First-principles data

Within HSE06 on r2SCAN geometries, an O atom (bonded to 3 In and 1 Zn; 2.74 Å from the defect) at an O vacancy (charge 0; the missing O was bonded to 2 In, 1 Ga and 1 Zn; nearest metals Ga at 1.4 Å, In at 2.0 Å, In at 2.2 Å, Zn at 2.6 Å and Ga at 3.2 Å) in amorphous In-Ga-Zn oxide (In:Ga:Zn = 3:1:1) (remark: such values missed their lab check; a learned potential made the glass; it may ionize in a larger cell) is found to have a nuclear quadrupole coupling constant C_Q of ¹⁷O of 3.19 MHz.
An O atom (bonded to 2 In and 1 Zn; 2.58 Å from the defect) at interstitial H (charge -1; as a hydroxyl; nearest metals Zn at 2.6 Å, Zn at 2.6 Å, In at 2.7 Å, In at 2.7 Å and Zn at 3.0 Å) in indium zinc oxide (amorphous, 1 In per 1 Zn) was studied in r2SCAN (remark: such values missed their lab check; a learned potential made the glass; it may ionize in a larger cell; metals trap two of the electrons, and in HSE06 such forms are almost never as stable as charge +1; includes a lasting rearrangement of the glass), where its nuclear quadrupole coupling constant C_Q of ¹⁷O equals -3.41 MHz and its η (EFG) equals 0.63.
Within HSE06 on r2SCAN geometries, an O atom (bonded to 3 In and 1 Zn; 2.88 Å from the defect) at interstitial H (charge +1; as a hydroxyl; nearest metals Zn at 2.4 Å, In at 2.5 Å, In at 2.6 Å, In at 2.7 Å and Zn at 2.8 Å) in indium zinc oxide (amorphous, 2 In per 1 Zn) (remark: such values missed their lab check; a learned potential made the glass) is found to have a nuclear quadrupole coupling constant C_Q of ¹⁷O of 2.54 MHz.
Within r2SCAN, an O atom (bonded to 1 In and 2 Ga at 1.84 to 2.17 Å) in indium gallium oxide (amorphous, 1 In per 2 Ga) (melt-quench model no. 6, without defects) (remark: such values missed their lab check; a learned potential made the glass) is found to have a nuclear quadrupole coupling constant C_Q of ¹⁷O of -5.41 MHz and a η (EFG) of 0.83.
An O atom (bonded to 4 Zn at 1.90 to 2.06 Å) in gallium zinc oxide (amorphous, 1 Ga per 5 Zn) (melt-quench model no. 3, without defects) was studied in r2SCAN (remark: such values missed their lab check; a learned potential made the glass), where its nuclear quadrupole coupling constant C_Q of ¹⁷O equals 2.23 MHz and its η (EFG) equals 0.55.
Within HSE06 on r2SCAN geometries, an O atom (bonded to 1 In and 2 Ga; 3.66 Å from the defect) at interstitial H (charge -1; as a hydroxyl; nearest metals Ga at 2.2 Å, Ga at 2.4 Å, In at 2.7 Å, In at 3.0 Å and Ga at 3.2 Å) in indium gallium oxide (amorphous, 1 In per 5 Ga) (remark: such values missed their lab check; a learned potential made the glass; metals trap two of the electrons, and in HSE06 such forms are almost never as stable as charge +1; includes a lasting rearrangement of the glass) is found to have a nuclear quadrupole coupling constant C_Q of ¹⁷O of 5.02 MHz.
Within HSE06 on r2SCAN geometries, an O atom (bonded to 3 In and 1 Zn; 3.38 Å from the defect) at interstitial H (charge -1; as a hydroxyl; nearest metals In at 2.6 Å, In at 2.7 Å, In at 2.7 Å, In at 2.7 Å and In at 2.7 Å) in amorphous mixed oxide of indium, gallium and zinc in the atomic proportions 4:1:1 (remark: such values missed their lab check; a learned potential made the glass; the structure isn't a minimum in HSE06; it may ionize in a larger cell; metals trap two of the electrons, and in HSE06 such forms are almost never as stable as charge +1) is found to have a nuclear quadrupole coupling constant C_Q of ¹⁷O of -3.50 MHz.
Within LAK on r2SCAN geometries, an O atom (bonded to 4 In; 3.08 Å from the defect) at an O vacancy (charge 0; the missing O was bonded to 3 In and 1 Ga; nearest metals In at 1.9 Å, In at 2.1 Å, In at 2.4 Å, Ga at 2.4 Å and Ga at 3.7 Å) in amorphous In-Ga-Zn oxide (In:Ga:Zn = 3:2:1) (remark: such values missed their lab check; a learned potential made the glass; it may ionize in a larger cell) is found to have a nuclear quadrupole coupling constant C_Q of ¹⁷O of -1.64 MHz.
An O atom (bonded to 2 In and 1 Ga at 1.84 to 2.17 Å) in amorphous mixed oxide of indium, gallium and zinc in the atomic proportions 2:1:3 (melt-quench model no. 3, without defects) was studied in r2SCAN (remark: such values missed their lab check; a learned potential made the glass), where its nuclear quadrupole coupling constant C_Q of ¹⁷O equals 5.20 MHz and its η (EFG) equals 0.21.
Within r2SCAN, an O atom (bonded to 3 In and 1 Ga; 2.98 Å from the defect) at an O vacancy (charge 0; the missing O was bonded to 2 In and 2 Ga; nearest metals Ga at 1.5 Å, Ga at 1.7 Å, In at 2.5 Å, In at 2.7 Å and In at 3.6 Å) in indium gallium oxide (amorphous, 3 In per 1 Ga) (remark: such values missed their lab check; a learned potential made the glass) is found to have a nuclear quadrupole coupling constant C_Q of ¹⁷O of 2.00 MHz and a η (EFG) of 0.80.
Within LAK on r2SCAN geometries, an O atom (bonded to 1 In and 2 Zn; 3.57 Å from the defect) at an O vacancy (charge 0; the missing O was bonded to 2 In and 2 Zn; nearest metals In at 1.8 Å, Zn at 1.8 Å, Zn at 2.5 Å, In at 2.7 Å and Zn at 3.1 Å) in indium zinc oxide (amorphous, 1 In per 2 Zn) (remark: such values missed their lab check; a learned potential made the glass) is found to have a nuclear quadrupole coupling constant C_Q of ¹⁷O of 2.85 MHz.
An O atom (bonded to 2 In and 1 Ga; 3.85 Å from the defect) at an O vacancy holding one H (charge -1; as H on metal; the missing O was bonded to 1 Ga and 2 Zn; nearest metals Zn at 1.6 Å, Ga at 1.6 Å, Zn at 2.6 Å, Zn at 2.7 Å and Zn at 3.4 Å) in amorphous mixed oxide of indium, gallium and zinc in the atomic proportions 2:1:1 was studied in HSE06 on r2SCAN geometries (remark: such values missed their lab check; a learned potential made the glass; it may ionize in a larger cell; metals trap two of the electrons, and in HSE06 such forms are almost never as stable as charge +1), where its nuclear quadrupole coupling constant C_Q of ¹⁷O equals 5.19 MHz.
An O atom (bonded to 2 Ga and 1 Zn; 3.73 Å from the defect) at an O vacancy holding one H (charge +1; as H on metal; the missing O was bonded to 2 Ga and 1 Zn; nearest metals Ga at 2.1 Å, Zn at 2.4 Å, Ga at 2.5 Å, Ga at 2.6 Å and Zn at 3.2 Å) in gallium zinc oxide (amorphous, 2 Ga per 1 Zn) was studied in r2SCAN (remark: such values missed their lab check; a learned potential made the glass), where its nuclear quadrupole coupling constant C_Q of ¹⁷O equals 3.67 MHz and its η (EFG) equals 0.74.
An O atom (bonded to 2 In and 2 Ga; 3.22 Å from the defect) at an O vacancy holding one H (charge +1; as H on metal; the missing O was bonded to 2 In and 1 Ga; nearest metals Ga at 1.9 Å, In at 2.3 Å, In at 2.6 Å, In at 3.2 Å and In at 3.4 Å) in indium gallium oxide (amorphous, 2 In per 1 Ga) was studied in r2SCAN (remark: such values missed their lab check; a learned potential made the glass), where its nuclear quadrupole coupling constant C_Q of ¹⁷O equals -2.24 MHz and its η (EFG) equals 0.50.
An O atom (bonded to 1 In, 2 Ga and 1 Zn; 3.79 Å from the defect) at an O vacancy with one H 3.4 Å away (charge -1; as H on metal; the missing O was bonded to 2 Ga and 2 Zn; the metals nearest to the vacant site are Zn at 1.3 Å, Zn at 1.6 Å, Ga at 2.3 Å, In at 2.8 Å and Ga at 3.2 Å) in amorphous phase of InGaZnO4 (3 K/ps quench) was studied in r2SCAN (remark: such values missed their lab check; a learned potential made the glass; it may ionize in a larger cell; metals trap two of the electrons, and in HSE06 such forms are almost never as stable as charge +1; the sign means little, as η is near 1), where its nuclear quadrupole coupling constant C_Q of ¹⁷O equals -3.05 MHz and its η (EFG) equals 0.90.
Within HSE06 on r2SCAN geometries, an O atom (bonded to 4 Zn at 1.91 to 2.06 Å) in amorphous mixed oxide of indium, gallium and zinc in the atomic proportions 1:1:4 (melt-quench model no. 6, without defects) (remark: such values missed their lab check; a learned potential made the glass) is found to have a nuclear quadrupole coupling constant C_Q of ¹⁷O of 1.83 MHz.